According to DFT-r2SCAN, FeCu2Pt [P4/mmm, tetragonal] (remark: doubtful: the cell and its end members may not have kept one structure) has an energy of mixing from Fe3Pt and Cu3Pt in the Pm-3m structure of 55.07 meV/atom.